DFT results

Q: What does DFT-r2SCAN give for CsNa₂LaCl₆ (R3, No. 146)?
A: The lowest Γ-point phonon frequency excluding acoustic modes (imaginary reported as negative) is 41.68 1/cm, the average high-frequency dielectric constant is 2.567, the n∞ (orientational average) is 1.602 and the signed birefringence (nε − nω) is -0.014.

Q: What does DFT-PBEsol give for Ba₂PdAuP₂ (P-6m2, No. 187)?
A: The V/N is 24 Å³/atom.

Q: What does DFT-r2SCAN give for Pt3Cd (Pm-3m) (on the lattice of Pt3Ag)?
A: The calculated E_gap is 0.0 eV.

Task: estimate the DFT-PBEsol result for Sr₂LuAsO₆ (Fm-3m, No. 225).
Answer: Poisson's ratio from the Hill-averaged bulk and shear moduli 0.263, isotropic aggregate VP 6.428 km/s, shear sound speed (polycrystalline) 3.646 km/s and Debye temperature from elastic constants 517.9 K

Q: What does LAK give for ordered LaTe₀.₅S₀.₅ (P6₃/mmc, No. 194)?
A: The average DOS within approximately ±0.2 eV of the Fermi level is 0.325 states/eV per atom.

Task: estimate the DFT-HSE06 result for Mg2CdZnSe4 (P-4m2) (-1% biaxial strain in the (110) plane).
Answer: calculated minimum direct band gap 2.669 eV

Q: What does DFT-r2SCAN give for Sc₃W₂Se (Immm, No. 71) (remark: without LO-TO splitting)?
A: The ω_max(Γ) is 375 1/cm.

Q: What does DFT-PBEsol give for V₈Au (I4/mmm, No. 139) ((001) biaxial strain, ε = +2%) (remark: without LO-TO splitting)?
A: The ω_max(Γ) is 330 1/cm.

Task: estimate the DFT-HSE06 result for hexagonal La2O3 (P-3m1) (+3% uniaxial strain along [11-20], other dimensions held).
Answer: calculated E_gap 5.2 eV
Experiment gives unstrained La2O3 (P-3m1) a band gap of 6.0 eV.

Task: estimate the DFT-PBEsol result for LiZrPtIn (F-43m) (+2% biaxial strain in the (001) plane, other dimensions held).
Answer: elastic strain energy 11.47 meV atom⁻¹ and average in-plane normal stress (+ tensile, − compressive) 5.315 GPa

Task: estimate the SevenNet-l3i5 (machine-learned potential) result for Ru₈Ga (I4/mmm, No. 139).
Answer: formation enthalpy 0.0 eV atom⁻¹

Q: What does TPSS give for SnSiGe2 (Pmm2) (-0.8% uniaxial strain along [100])?
A: The V/N is 26 Å³/atom.

Task: estimate the PET-OMAD-S (machine-learned potential) result for In₃GaAsPSb₂ (Cm, No. 8) ((001) biaxial strain, ε = -1.5%).
Answer: V/N 29 Å³/atom

Q: What does PET-OMAD-S (machine-learned potential) give for Ta4As5P3 (P1)?
A: The formation enthalpy is -0.6 eV atom⁻¹.

Q: What does DFT-PBEsol give for TiAg (P-6m2, No. 187) (m/n superlattice, m = 3, n = 3)?
A: The electrical resistivity at 300 K is 53 uOhm cm.

Q: What does WC give for VRuAuZn (F-43m, No. 216)?
A: The average DOS within approximately ±0.2 eV of the Fermi level is 1.152 states/eV per atom, the average band velocity magnitude at EF is 2.335 10⁵ m/s, the spin polarization around the Fermi energy is 36.37 % and the maximum spin magnetic moment on a single atom is 1.085 Bohr magnetons.

Q: What does HSEsol give for ZrSi₇ (Fm-3m, No. 225) (in the unit cell of ZrAl₇)?
A: The calculated E_gap is 0.0 eV.

Q: What does HISS give for Mg₆LaTi (P4/mmm, No. 123) (remark: not the ground state)?
A: The average DOS within approximately ±0.2 eV of the Fermi level is 0.396 states/eV per atom, the spin polarization around the Fermi energy is 10.42 % and the maximum spin magnetic moment on a single atom is 1.905 Bohr magnetons.

Task: estimate the GFN1-xTB (tight binding) result for Ge (P43212) (-1.5% biaxial strain in the (001) plane).
Answer: elastic strain energy 4.659 meV atom⁻¹ and average in-plane normal stress (+ tensile, − compressive) -2.267 GPa

Q: What does rev-vdW-DF2 give for Hf2SnS4TeSe (Cm) (+3.38% shear strain between [100] and [010])?
A: The average DOS within approximately ±0.2 eV of the Fermi level is 0.237 states/eV per atom, the elastic strain energy is 0.957 meV atom⁻¹ and the shear stress is 0.357 GPa.

Task: estimate the WC result for NaLi2Zr3Rh3Sn3 (Imm2) (remark: doubtful: it includes the strain energy of another functional's geometry).
Answer: mixing enthalpy with respect to F-43m LiZrRhSn and F-43m NaZrRhSn 4.657 meV atom⁻¹

Q: What does HSEsol give for Zr₄Ta₄Se₃S (I4mm, No. 107)?
A: The average DOS within approximately ±0.4 eV of the Fermi level is 0.387 states/eV per atom.

Q: What does r²SCAN+D3(BJ) give for HfTeS₄ (C2/m, No. 12)?
A: The unit cell dimension a is 13.34 angstrom, the b-axis lattice constant is 3.698 angstrom, the c-axis lattice parameter is 6.537 angstrom, the density ρ is 5.099 g/cm³, the avg. NN distance rNN is 2.570 angstrom and the average distance d_avg from S to the 3 nearest atoms is 2.599 angstrom.

Q: What does DFT-HSE06 give for Ga₄AlBN₆ (R3, No. 146) (under 4 GPa)?
A: The V/N is 10 Å³/atom.

Task: estimate the DFT-HSE06 result for ZrPdGa (P-6m2, No. 187) (remark: doubtful).
Answer: average DOS within approximately ±0.2 eV of the Fermi level 0.528 states/eV per atom

Task: estimate the DFT-r2SCAN result for CoPtNi₂ (P4/mmm, No. 123) (remark: without LO-TO splitting).
Answer: ω_max(Γ) 256 1/cm

Task: estimate the r²SCAN+rVV10 result for CdSn₃O₄ (Pmm2, No. 25).
Answer: V/N 17 Å³/atom

Q: What does DFT-PBEsol give for body-centered cubic elemental tantalum?
A: The average DOS within approximately ±0.2 eV of the Fermi level is 1.330 states/eV per atom, the average band velocity magnitude at EF is 6.058 10⁵ m/s, the Drude plasma energy ħω_p averaged over directions is 9.076 eV and the ρ × λ (directional average) is 4.138 10⁻¹⁶ Ω m².
In experiments on Ta (Im-3m), the plasma energy is 6.2 eV.

Q: What does MACE-MPA-0+D3(BJ) (machine-learned potential) give for VBr2 (P-3m1)?
A: The V/N is 25 Å³/atom.

Task: estimate the DFT-r2SCAN result for LiAgGa2S4 (I-4).
Answer: CBM effective mass 0.26 m₀

Q: What does DFT-r2SCAN give for CaMg3H4N4 (P2) (remark: doubtful)?
A: The hole effective mass mh* harmonically averaged over directions is 1.810 m₀.

Task: estimate the r²SCAN+rVV10 result for Hf₃Pt₃Ge₂C (I-4m2, No. 119).
Answer: formation enthalpy -0.6 eV atom⁻¹